Relaxed structures from a DFT study of these cases:
- tricarbonyl(cycloheptatriene)molybdenum adsorbed on a full inhibitor layer of trimethoxy(propyl)silane (bound by Si(nPr)(OMe)3 → SiC5H13O2* + CH3O*; 1.7 per nm²) on bare TiN(100)
- the reaction Mo(cht)(CO)3 → Mo(cht)(CO)2* + CO* (Mo(cht)(CO)3 = tricarbonyl(cycloheptatriene)molybdenum) at a full inhibitor layer of trimethoxy(propyl)silane (bound by Si(nPr)(OMe)3 → SiC5H13O2* + CH3O*; 1.7 per nm²) on bare TiN(100)
- the reaction Mo(cht)(CO)3 → C10H7MoO3* + H* (by C-H scission, on the surface's metal atoms; Mo(cht)(CO)3 = tricarbonyl(cycloheptatriene)molybdenum) at a full inhibitor layer of trimethoxy(propyl)silane (bound by Si(nPr)(OMe)3 → SiC5H13O2* + CH3O*; 1.7 per nm²) on bare TiN(100)
- the reaction [CH3O]* + Mo(cht)(CO)3 → [CH3O]Mo(cht)(CO)2* + CO (Mo(cht)(CO)3 = tricarbonyl(cycloheptatriene)molybdenum) at a full inhibitor layer of trimethoxy(propyl)silane (bound by Si(nPr)(OMe)3 → SiC5H13O2* + CH3O*; 1.7 per nm²) on bare TiN(100)
- tricarbonyl(cycloheptatriene)molybdenum adsorbed on a full inhibitor layer of trimethoxy(propyl)silane (bound by Si(nPr)(OMe)3 → SiC5H13O2* + CH3O*; 1.7 per nm²), less one molecule per cell, on bare TiN(100)
- the reaction [CH3O]* + Mo(cht)(CO)3 → [CH3O]Mo(cht)(CO)2* + CO (Mo(cht)(CO)3 = tricarbonyl(cycloheptatriene)molybdenum) at a full inhibitor layer of trimethoxy(propyl)silane (bound by Si(nPr)(OMe)3 → SiC5H13O2* + CH3O*; 1.7 per nm²), less one molecule per cell, on bare TiN(100)
- the reaction Mo(cht)(CO)3 → C10H7MoO3* + H* (by C-H scission, on the surface's metal atoms; Mo(cht)(CO)3 = tricarbonyl(cycloheptatriene)molybdenum) at a full inhibitor layer of trimethoxy(propyl)silane (bound by Si(nPr)(OMe)3 → SiC5H13O2* + CH3O*; 1.7 per nm²), less one molecule per cell, on bare TiN(100)

They can include metastable forms and reference structures, such as a clean host or a free molecule. Learned potentials proposed many of the starting structures, and made any amorphous part.

A slab (C28H56MoN80O12Si3Ti80), relaxed in r2SCAN+rVV10 with the first 80 atoms held:
260
Lattice="13.3585 0 0 0 13.3585 0 0 0 30" pbc="T T F"
N 0 0 6
N 6.679 0 6
Ti 4.676 0.668 6
Ti 11.355 0.668 6
N 2.672 1.336 6
N 9.351 1.336 6
Ti 0.668 2.004 6
Ti 7.347 2.004 6
N 5.343 2.672 6
N 12.023 2.672 6
Ti 3.34 3.34 6
Ti 10.019 3.34 6
N 1.336 4.008 6
N 8.015 4.008 6
Ti 6.011 4.676 6
Ti 12.691 4.676 6
N 4.008 5.343 6
N 10.687 5.343 6
Ti 2.004 6.011 6
Ti 8.683 6.011 6
N 0 6.679 6
N 6.679 6.679 6
Ti 4.676 7.347 6
Ti 11.355 7.347 6
N 2.672 8.015 6
N 9.351 8.015 6
Ti 0.668 8.683 6
Ti 7.347 8.683 6
N 5.343 9.351 6
N 12.023 9.351 6
Ti 3.34 10.019 6
Ti 10.019 10.019 6
N 1.336 10.687 6
N 8.015 10.687 6
Ti 6.011 11.355 6
Ti 12.691 11.355 6
N 4.008 12.023 6
N 10.687 12.023 6
Ti 2.004 12.691 6
Ti 8.683 12.691 6
Ti 0 0 8.112
Ti 6.679 0 8.112
N 4.676 0.668 8.112
N 11.355 0.668 8.112
Ti 2.672 1.336 8.112
Ti 9.351 1.336 8.112
N 0.668 2.004 8.112
N 7.347 2.004 8.112
Ti 5.343 2.672 8.112
Ti 12.023 2.672 8.112
N 3.34 3.34 8.112
N 10.019 3.34 8.112
Ti 1.336 4.008 8.112
Ti 8.015 4.008 8.112
N 6.011 4.676 8.112
N 12.691 4.676 8.112
Ti 4.008 5.343 8.112
Ti 10.687 5.343 8.112
N 2.004 6.011 8.112
N 8.683 6.011 8.112
Ti 0 6.679 8.112
Ti 6.679 6.679 8.112
N 4.676 7.347 8.112
N 11.355 7.347 8.112
Ti 2.672 8.015 8.112
Ti 9.351 8.015 8.112
N 0.668 8.683 8.112
N 7.347 8.683 8.112
Ti 5.343 9.351 8.112
Ti 12.023 9.351 8.112
N 3.34 10.019 8.112
N 10.019 10.019 8.112
Ti 1.336 10.687 8.112
Ti 8.015 10.687 8.112
N 6.011 11.355 8.112
N 12.691 11.355 8.112
Ti 4.008 12.023 8.112
Ti 10.687 12.023 8.112
N 2.004 12.691 8.112
N 8.683 12.691 8.112
N 0.005 0.003 10.235
N 6.689 0.005 10.248
Ti 4.665 0.692 10.216
Ti 11.362 0.678 10.211
N 9.35 1.339 10.246
Ti 0.67 2.033 10.234
Ti 7.342 1.998 10.18
N 5.339 2.676 10.236
N 12.038 2.663 10.248
Ti 3.318 3.331 10.222
Ti 10.057 3.323 10.23
N 1.333 4.011 10.233
N 8.009 3.998 10.238
Ti 12.708 4.647 10.241
Ti 5.966 4.672 10.2
N 10.697 5.343 10.239
Ti 2.005 5.998 10.245
Ti 8.684 6.001 10.221
N 6.669 6.678 10.222
Ti 11.367 7.348 10.215
Ti 4.653 7.352 10.217
N 9.351 8.017 10.235
Ti 0.662 8.668 10.245
Ti 7.326 8.692 10.223
N 12.021 9.343 10.231
N 5.334 9.356 10.238
Ti 3.345 10.005 10.162
Ti 10.042 10.032 10.201
N 1.338 10.692 10.243
N 8.02 10.691 10.226
Ti 12.662 11.341 10.222
Ti 6.006 11.373 10.238
N 4.006 12.022 10.228
Ti 2.02 12.72 10.198
Ti 8.715 12.692 10.211
N 2.664 1.342 10.257
N 3.998 5.343 10.27
N 0.003 6.663 10.254
N 2.666 8.015 10.26
N 10.691 12.031 10.254
Ti 9.448 1.32 12.234
Ti 8.03 4.092 12.211
Ti 10.657 5.244 12.22
Ti 6.664 6.665 12.206
Ti 9.231 8.025 12.212
Ti 1.277 10.706 12.214
Ti 8.042 10.708 12.206
Ti 4.015 12.106 12.205
Ti 13.351 13.35 12.215
N 4.683 0.662 12.308
N 11.366 0.665 12.312
Ti 5.219 2.711 12.272
N 3.339 3.337 12.336
N 6.029 4.671 12.282
N 12.667 4.656 12.347
Ti 0.086 6.643 12.303
N 4.679 7.374 12.306
Ti 2.635 7.938 12.297
Ti 5.48 9.347 12.292
Ti 12.041 9.471 12.274
N 9.999 10.012 12.303
N 1.996 12.671 12.309
N 8.692 12.702 12.33
Ti 6.677 13.25 12.291
N 0.676 1.978 12.362
N 10.012 3.337 12.364
Ti 1.36 3.998 12.419
N 2.011 6.015 12.399
N 8.672 6.006 12.4
N 0.659 8.692 12.362
N 7.355 8.688 12.399
N 6.015 11.361 12.387
N 12.708 11.37 12.387
Ti 2.647 1.297 12.544
Ti 12.049 2.661 12.525
Ti 4.023 5.382 12.502
Ti 10.678 12.021 12.515
N 11.28 7.324 12.623
N 7.399 2.051 12.725
N 3.296 10.074 12.752
H 1.367 4.056 14.175
Si 11.544 7.503 14.294
O 2.766 1.134 14.36
Si 6.989 1.909 14.374
O 4.366 5.472 14.356
O 11.779 9.145 14.431
Si 3.543 9.835 14.418
O 10.615 11.975 14.386
O 6.8 0.253 14.495
O 5.489 2.612 14.452
H 5.973 6.758 14.53
O 13.002 6.752 14.492
O 5.179 9.47 14.478
C 11.766 2.515 14.701
O 2.739 8.426 14.77
H 8.762 11.171 14.836
H 12.243 0.48 14.851
H 10.276 3.999 14.908
H 6.32 5.036 14.851
H 11.915 4.582 14.969
C 5.551 5.817 14.957
H 3.538 12.155 15.01
H 8.551 8.071 15.057
H 3.704 3.31 15.182
H 5.966 11.896 15.186
H 1.469 2.428 15.29
C 11.27 3.78 15.344
H 7.03 9.892 15.255
C 9.566 11.804 15.264
H 1.037 0.714 15.395
C 11.841 1.331 15.4
C 1.876 1.417 15.396
H 1.174 5.757 15.397
H 9.924 6.021 15.419
H 0.219 9.499 15.362
H 1.111 11.476 15.409
H 8.199 3.64 15.545
C 6.105 9.392 15.549
C 12.52 9.728 15.498
H 12.346 10.803 15.463
H 9.104 12.765 15.538
C 4.621 2.882 15.571
C 10.348 7.009 15.62
C 3.258 11.257 15.583
C 6.182 12.894 15.559
H 9.046 2.125 15.66
C 8.048 2.568 15.732
C 0.309 6.343 15.694
H 3.112 6.622 15.693
H 6.324 8.349 15.767
H 5.246 0.013 15.854
C 3.152 7.678 15.935
C 9.226 8.003 15.921
H 5.419 6.013 16.032
H 4.406 1.957 16.101
H 9.641 9.005 16.055
H 5.103 3.594 16.238
H 4.175 7.932 16.213
H 9.902 11.313 16.191
C 1.876 11.517 16.191
H 13.015 5.709 16.293
H 0.598 7.222 16.268
H 2.386 1.332 16.362
H 5.706 9.87 16.448
H 3.992 11.2 16.398
H 6.859 12.832 16.415
H 10.954 6.886 16.528
H 12.181 9.328 16.459
H 1.862 12.539 16.558
C 11.37 0.891 16.697
H 2.5 7.908 16.776
C 11.211 3.908 16.852
H 11.456 13.179 16.852
H 7.904 6.653 16.995
H 6.485 1.886 17.135
H 1.487 9.558 17.081
C 7.465 2.371 17.158
H 11.237 4.933 17.209
C 8.446 7.588 17.164
H 6.633 4.356 17.434
C 1.526 10.611 17.36
O 1.916 4.404 17.54
H 7.728 8.347 17.478
C 1.024 3.664 17.585
C 10.7 1.599 17.706
H 8.117 1.688 17.706
Mo 12.876 2.388 17.721
C 10.669 3.023 17.785
H 0.559 10.887 17.785
C 7.335 3.68 17.927
H 8.297 4.192 17.98
H 9.128 7.421 18.002
H 2.265 10.722 18.157
C 0.769 0.986 18.286
H 10.325 1.04 18.555
O 1.486 0.196 18.747
H 10.329 3.431 18.732
H 6.976 3.513 18.944
C 12.876 2.742 19.609
O 12.867 2.932 20.754

A slab (C28H56MoN80O12Si3Ti80), relaxed in r2SCAN+rVV10 with the first 80 atoms held:
260
Lattice="13.3585 0 0 0 13.3585 0 0 0 30" pbc="T T F"
N 0 0 6
N 6.679 0 6
Ti 4.676 0.668 6
Ti 11.355 0.668 6
N 2.672 1.336 6
N 9.351 1.336 6
Ti 0.668 2.004 6
Ti 7.347 2.004 6
N 5.343 2.672 6
N 12.023 2.672 6
Ti 3.34 3.34 6
Ti 10.019 3.34 6
N 1.336 4.008 6
N 8.015 4.008 6
Ti 6.011 4.676 6
Ti 12.691 4.676 6
N 4.008 5.343 6
N 10.687 5.343 6
Ti 2.004 6.011 6
Ti 8.683 6.011 6
N 0 6.679 6
N 6.679 6.679 6
Ti 4.676 7.347 6
Ti 11.355 7.347 6
N 2.672 8.015 6
N 9.351 8.015 6
Ti 0.668 8.683 6
Ti 7.347 8.683 6
N 5.343 9.351 6
N 12.023 9.351 6
Ti 3.34 10.019 6
Ti 10.019 10.019 6
N 1.336 10.687 6
N 8.015 10.687 6
Ti 6.011 11.355 6
Ti 12.691 11.355 6
N 4.008 12.023 6
N 10.687 12.023 6
Ti 2.004 12.691 6
Ti 8.683 12.691 6
Ti 0 0 8.112
Ti 6.679 0 8.112
N 4.676 0.668 8.112
N 11.355 0.668 8.112
Ti 2.672 1.336 8.112
Ti 9.351 1.336 8.112
N 0.668 2.004 8.112
N 7.347 2.004 8.112
Ti 5.343 2.672 8.112
Ti 12.023 2.672 8.112
N 3.34 3.34 8.112
N 10.019 3.34 8.112
Ti 1.336 4.008 8.112
Ti 8.015 4.008 8.112
N 6.011 4.676 8.112
N 12.691 4.676 8.112
Ti 4.008 5.343 8.112
Ti 10.687 5.343 8.112
N 2.004 6.011 8.112
N 8.683 6.011 8.112
Ti 0 6.679 8.112
Ti 6.679 6.679 8.112
N 4.676 7.347 8.112
N 11.355 7.347 8.112
Ti 2.672 8.015 8.112
Ti 9.351 8.015 8.112
N 0.668 8.683 8.112
N 7.347 8.683 8.112
Ti 5.343 9.351 8.112
Ti 12.023 9.351 8.112
N 3.34 10.019 8.112
N 10.019 10.019 8.112
Ti 1.336 10.687 8.112
Ti 8.015 10.687 8.112
N 6.011 11.355 8.112
N 12.691 11.355 8.112
Ti 4.008 12.023 8.112
Ti 10.687 12.023 8.112
N 2.004 12.691 8.112
N 8.683 12.691 8.112
N 0.003 0.005 10.236
N 6.691 0.009 10.247
Ti 4.671 0.694 10.211
Ti 11.356 0.677 10.216
Ti 0.666 2.035 10.232
Ti 7.342 1.999 10.154
N 5.341 2.677 10.235
Ti 3.318 3.334 10.219
Ti 10.057 3.324 10.233
N 1.332 4.009 10.234
N 8.009 3.997 10.242
Ti 12.707 4.648 10.244
Ti 5.969 4.671 10.201
N 10.697 5.343 10.239
Ti 2.003 5.997 10.249
Ti 8.686 6.002 10.222
N 6.67 6.677 10.223
Ti 11.369 7.349 10.224
Ti 4.653 7.351 10.215
N 9.352 8.018 10.233
Ti 0.666 8.665 10.244
Ti 7.33 8.69 10.225
N 12.023 9.345 10.227
N 5.337 9.356 10.241
Ti 3.345 10.004 10.177
Ti 10.041 10.032 10.202
N 1.337 10.692 10.236
N 8.021 10.692 10.227
Ti 12.662 11.344 10.219
Ti 6.009 11.374 10.238
N 4.007 12.023 10.227
Ti 2.017 12.719 10.192
Ti 8.713 12.696 10.211
N 2.663 1.342 10.254
N 9.346 1.342 10.253
N 12.035 2.664 10.257
N 3.998 5.343 10.269
N 0.002 6.663 10.258
N 2.666 8.011 10.255
N 10.689 12.031 10.257
Ti 9.439 1.325 12.248
Ti 8.028 4.087 12.218
Ti 10.656 5.252 12.224
Ti 6.667 6.665 12.207
Ti 9.236 8.022 12.212
Ti 1.28 10.71 12.203
Ti 8.041 10.71 12.206
Ti 4.018 12.111 12.199
Ti 13.348 13.351 12.217
N 4.689 0.664 12.298
N 11.359 0.663 12.326
Ti 5.216 2.712 12.272
N 3.338 3.336 12.334
N 6.026 4.67 12.286
Ti 0.076 6.641 12.305
N 4.682 7.374 12.3
Ti 2.632 7.923 12.301
Ti 5.481 9.349 12.291
Ti 12.049 9.473 12.266
N 10.006 10.01 12.302
N 1.991 12.668 12.296
N 8.688 12.704 12.332
Ti 6.681 13.258 12.292
N 0.67 1.978 12.361
N 10.01 3.344 12.354
Ti 1.36 3.992 12.427
N 12.668 4.657 12.356
N 2.007 6.006 12.407
N 8.674 6.006 12.397
N 0.663 8.692 12.36
N 7.358 8.688 12.406
N 6.019 11.365 12.386
N 12.71 11.373 12.377
Ti 2.654 1.296 12.499
Ti 12.043 2.665 12.519
Ti 4.026 5.381 12.502
Ti 10.67 12.018 12.519
N 11.298 7.348 12.622
N 3.315 10.079 12.718
N 7.403 2.07 12.798
H 1.378 3.968 14.187
O 2.77 1.034 14.325
Si 11.533 7.564 14.297
Si 6.903 1.9 14.418
O 5.374 2.547 14.441
O 4.367 5.492 14.352
Si 3.504 9.795 14.382
O 10.567 11.89 14.389
O 6.756 0.23 14.506
O 11.885 9.187 14.458
O 5.143 9.48 14.52
O 12.937 6.737 14.55
H 5.94 6.815 14.565
O 2.747 8.333 14.621
C 11.586 2.545 14.701
H 6.333 5.09 14.817
H 9.293 10.324 14.806
H 11.801 0.462 14.855
H 10.024 3.972 14.927
H 11.636 4.645 14.874
H 1.074 0.074 15.021
C 5.547 5.848 14.96
H 9.217 7.677 14.979
H 5.691 11.926 14.982
H 3.594 3.327 15.11
C 1.71 0.96 15.217
H 1.076 1.85 15.153
H 0.45 9.401 15.195
H 7.01 9.936 15.233
C 9.568 11.334 15.169
H 8.661 11.961 15.171
C 11.052 3.824 15.305
H 12.742 10.851 15.264
H 4.906 0.095 15.439
C 11.448 1.348 15.374
H 1.052 5.628 15.417
H 9.865 6.119 15.397
C 10.102 7.187 15.424
C 12.798 9.77 15.394
H 1.875 11.285 15.353
H 3.425 12.011 15.379
C 5.859 12.92 15.391
C 4.493 2.894 15.533
H 2.914 6.552 15.642
C 6.075 9.501 15.594
C 2.92 11.065 15.6
C 0.195 6.217 15.735
H 8.849 2.341 15.836
H 7.734 3.683 15.807
C 3.028 7.612 15.836
C 7.789 2.588 15.878
H 6.268 8.481 15.935
H 5.42 5.993 16.044
H 4.236 1.999 16.097
H 2.087 0.865 16.241
H 4.989 3.617 16.179
H 4.058 7.792 16.151
H 9.899 11.216 16.212
H 12.872 5.555 16.261
H 0.489 7.038 16.389
H 12.506 9.515 16.416
H 5.7 10.098 16.427
H 6.307 12.84 16.383
C 10.849 0.967 16.641
H 2.354 7.951 16.622
C 11.095 3.99 16.809
H 10.769 13.253 16.778
C 10.236 7.664 16.877
H 10.321 8.754 16.894
H 6.168 1.73 17.094
C 3.035 10.728 17.111
C 7.181 2.12 17.223
H 11.28 5.002 17.154
C 0.932 3.247 17.347
O 1.9 3.88 17.316
H 11.161 7.277 17.32
H 8.116 7.623 17.316
H 3.652 9.841 17.282
Mo 12.613 2.186 17.499
H 2.042 10.473 17.488
H 7.774 1.28 17.595
C 0.122 0.445 17.724
C 10.366 1.755 17.696
H 8.964 6.134 17.733
C 9.048 7.224 17.725
H 4.645 12.071 17.671
C 10.545 3.168 17.787
H 3.034 12.789 17.779
H 6.479 4.042 17.926
C 3.604 11.874 17.938
O 0.501 12.72 17.905
C 7.123 3.227 18.267
H 8.113 3.646 18.449
H 9.959 1.246 18.561
H 10.358 3.605 18.763
H 9.137 7.567 18.757
H 3.573 11.643 19.004
H 6.723 2.863 19.215
C 12.85 2.332 19.41
O 12.985 2.386 20.562

A slab (C18H48N80O9Si3Ti80), relaxed in r2SCAN+rVV10 with the first 80 atoms held:
238
Lattice="13.3585 0 0 0 13.3585 0 0 0 25" pbc="T T F"
N 0 0 6
N 6.679 0 6
Ti 4.676 0.668 6
Ti 11.355 0.668 6
N 2.672 1.336 6
N 9.351 1.336 6
Ti 0.668 2.004 6
Ti 7.347 2.004 6
N 5.343 2.672 6
N 12.023 2.672 6
Ti 3.34 3.34 6
Ti 10.019 3.34 6
N 1.336 4.008 6
N 8.015 4.008 6
Ti 6.011 4.676 6
Ti 12.691 4.676 6
N 4.008 5.343 6
N 10.687 5.343 6
Ti 2.004 6.011 6
Ti 8.683 6.011 6
N 0 6.679 6
N 6.679 6.679 6
Ti 4.676 7.347 6
Ti 11.355 7.347 6
N 2.672 8.015 6
N 9.351 8.015 6
Ti 0.668 8.683 6
Ti 7.347 8.683 6
N 5.343 9.351 6
N 12.023 9.351 6
Ti 3.34 10.019 6
Ti 10.019 10.019 6
N 1.336 10.687 6
N 8.015 10.687 6
Ti 6.011 11.355 6
Ti 12.691 11.355 6
N 4.008 12.023 6
N 10.687 12.023 6
Ti 2.004 12.691 6
Ti 8.683 12.691 6
Ti 0 0 8.112
Ti 6.679 0 8.112
N 4.676 0.668 8.112
N 11.355 0.668 8.112
Ti 2.672 1.336 8.112
Ti 9.351 1.336 8.112
N 0.668 2.004 8.112
N 7.347 2.004 8.112
Ti 5.343 2.672 8.112
Ti 12.023 2.672 8.112
N 3.34 3.34 8.112
N 10.019 3.34 8.112
Ti 1.336 4.008 8.112
Ti 8.015 4.008 8.112
N 6.011 4.676 8.112
N 12.691 4.676 8.112
Ti 4.008 5.343 8.112
Ti 10.687 5.343 8.112
N 2.004 6.011 8.112
N 8.683 6.011 8.112
Ti 0 6.679 8.112
Ti 6.679 6.679 8.112
N 4.676 7.347 8.112
N 11.355 7.347 8.112
Ti 2.672 8.015 8.112
Ti 9.351 8.015 8.112
N 0.668 8.683 8.112
N 7.347 8.683 8.112
Ti 5.343 9.351 8.112
Ti 12.023 9.351 8.112
N 3.34 10.019 8.112
N 10.019 10.019 8.112
Ti 1.336 10.687 8.112
Ti 8.015 10.687 8.112
N 6.011 11.355 8.112
N 12.691 11.355 8.112
Ti 4.008 12.023 8.112
Ti 10.687 12.023 8.112
N 2.004 12.691 8.112
N 8.683 12.691 8.112
N 6.683 0.001 10.238
Ti 11.348 0.644 10.201
Ti 4.657 0.693 10.231
N 9.349 1.335 10.232
Ti 0.699 1.993 10.201
Ti 7.339 1.995 10.2
N 5.345 2.673 10.246
N 12.038 2.663 10.235
Ti 3.348 3.327 10.22
Ti 10.019 3.334 10.223
N 1.338 4.008 10.233
N 8.002 4.001 10.235
Ti 5.974 4.67 10.21
Ti 12.691 4.693 10.216
N 10.69 5.347 10.228
Ti 2.024 6.024 10.24
Ti 8.69 6.004 10.218
N 0.007 6.673 10.233
N 6.672 6.677 10.228
Ti 4.656 7.35 10.22
Ti 11.363 7.352 10.212
N 2.669 8.021 10.247
N 9.351 8.022 10.235
Ti 0.66 8.665 10.246
Ti 7.33 8.691 10.227
N 12.023 9.348 10.235
N 5.336 9.354 10.245
Ti 3.344 10.002 10.173
Ti 10.043 10.039 10.207
N 1.336 10.69 10.239
N 8.02 10.688 10.229
Ti 12.666 11.346 10.224
Ti 6.005 11.367 10.237
N 4.003 12.02 10.232
Ti 2.017 12.714 10.206
Ti 8.708 12.688 10.208
N 0.002 13.356 10.232
N 2.671 1.34 10.264
N 4.004 5.342 10.264
N 10.689 12.025 10.26
Ti 9.455 1.315 12.215
Ti 12.046 2.683 12.209
Ti 1.358 4.003 12.216
Ti 8.04 4.097 12.21
Ti 10.656 5.244 12.207
Ti 6.665 6.663 12.211
Ti 9.238 8.027 12.212
Ti 1.273 10.711 12.206
Ti 8.042 10.703 12.211
Ti 4.012 12.113 12.207
Ti 13.344 13.353 12.219
Ti 5.213 2.712 12.284
N 3.324 3.341 12.343
N 6.03 4.671 12.314
Ti 0.083 6.629 12.266
N 4.68 7.366 12.318
Ti 2.626 7.911 12.294
Ti 5.48 9.345 12.292
Ti 12.041 9.467 12.273
N 10.009 10.007 12.332
N 1.994 12.682 12.342
N 8.69 12.7 12.329
Ti 6.676 13.237 12.266
N 4.675 0.667 12.353
N 11.368 0.684 12.356
N 0.656 2.007 12.351
N 10.025 3.327 12.4
N 12.685 4.658 12.369
N 2.001 5.99 12.413
N 8.679 6.01 12.397
N 0.655 8.69 12.358
N 7.357 8.683 12.414
N 6.013 11.353 12.386
N 12.706 11.368 12.388
Ti 2.629 1.31 12.527
Ti 4.019 5.373 12.481
Ti 10.674 12.021 12.528
N 11.307 7.319 12.624
N 7.394 2.028 12.664
N 3.314 10.074 12.717
Si 7.085 1.843 14.318
Si 11.584 7.45 14.29
O 2.593 1.271 14.421
O 4.24 5.432 14.387
Si 3.456 9.775 14.375
O 10.592 11.977 14.418
O 6.799 0.198 14.497
O 5.63 2.6 14.548
O 11.872 9.075 14.503
O 13.047 6.703 14.608
H 5.754 6.817 14.626
O 2.67 8.326 14.562
O 5.089 9.497 14.573
H 4.794 0.105 15.022
H 9.361 2.282 15.037
H 12.538 4.726 15.05
H 6.199 5.125 14.971
C 5.378 5.858 15.04
H 9.278 7.114 14.969
H 8.619 11.796 15.006
H 0.882 0.299 15.076
H 0.819 2.07 15.123
H 9.584 10.293 15.054
H 1.806 11.348 15.146
H 5.721 11.942 15.089
H 0.888 5.168 15.227
H 0.418 9.432 15.208
C 9.625 11.385 15.213
C 1.492 1.207 15.257
C 5.751 13.01 15.297
C 13.223 5.512 15.379
C 10.24 6.854 15.437
H 6.964 9.531 15.378
C 12.743 9.693 15.449
H 12.585 10.769 15.368
C 8.387 2.375 15.54
H 10.239 5.754 15.453
H 2.794 6.499 15.469
H 3.376 11.966 15.485
H 4.143 3.563 15.551
C 2.78 11.048 15.56
H 8.273 3.452 15.736
C 2.584 7.53 15.747
C 5.932 9.399 15.712
C 4.909 2.823 15.767
H 4.439 1.9 16.103
H 5.182 6.037 16.112
H 1.583 7.627 16.17
H 5.833 8.418 16.181
H 1.803 1.179 16.313
H 9.838 11.557 16.28
H 13.067 5.725 16.44
H 5.692 10.176 16.442
H 5.957 13.175 16.36
H 5.593 3.206 16.53
H 3.321 7.858 16.486
H 12.506 9.359 16.463
H 8.49 0.521 16.63
H 10.243 8.499 16.829
C 8.431 1.59 16.857
C 10.264 7.405 16.867
C 2.593 10.666 17.034
H 1.931 9.798 17.108
H 10.555 1.803 17.189
H 8.141 7.18 17.213
H 7.5 1.739 17.415
H 11.202 7.132 17.364
H 3.547 10.351 17.47
H 1.04 12.115 17.458
C 9.62 1.989 17.722
C 9.084 6.899 17.689
H 9.101 5.809 17.763
H 2.665 12.683 17.823
C 2.01 11.809 17.855
H 9.584 3.053 17.97
H 9.647 1.427 18.657
H 9.088 7.307 18.702
H 1.876 11.525 18.901
